DFT results

amorphous InGaZnO4 (cooled at 3 K/ps), O atom (bonded to 2 In and 2 Zn; 3.25 Å from the defect) at an O vacancy holding one H (charge -1; as H on metal; the missing O was bonded to 2 In, 1 Ga and 1 Zn; nearest metals Zn at 1.7 Å, Ga at 1.7 Å, In at 2.0 Å, In at 2.3 Å and Zn at 3.2 Å)
functional: HSE06 on r²SCAN geometries
remark: such values missed their lab check; a learned potential made the glass; it may ionize in a larger cell; metals trap two of the electrons, and in HSE06 such forms are almost never as stable as charge +1
quadrupole coupling C_Q of ¹⁷O: 3.00 MHz